Simulation summary

| crystal | symmetry | system | theory | result |
|---|---|---|---|---|
| AuAg4 | - | (10-11) film, about 10 Å thick ({733} on the underlying cubic axes), with Cu for the outermost Ag | r²SCAN | density of states within about 0.2 eV of the Fermi level 0.244 states/eV per atom |
| Sr<sub>3</sub>Ga<sub>4</sub> | #71 | (100) facet, slab thickness = 4.3 Å | r²SCAN | density of states within about 0.2 eV of the Fermi level 0.466 states/eV per atom |
| PuPt | #63 | (001) facet, slab thickness = 4.2 Å | DFT-LDA | density of states within about 0.2 eV of the Fermi level 5.179 states/eV per atom; spin polarisation near the Fermi level 90.01 % |
| ScZr8 | I4/mmm | - | MVS | density of states within about 0.2 eV of the Fermi level 1.378 states/eV per atom |